Calculated properties

[LC-ωPBE-D3(BJ)/SMD//B3LYP-D4 with no outer waters] aqueous conversion of [Zr(C6H5O)(OH)3(H2O)2] (distorted octahedral, singlet, ligand bound by 1 phenolic O) to [Zr(C6H5O)(OH)3(H2O)] (trigonal bipyramidal, singlet, ligand bound by 1 phenolic O), balanced by liquid water; ligand, in any protonation state: phenolate (remark: not checked against measurements): change in standard Gibbs free energy at 25 °C = 16.2 kJ mol⁻¹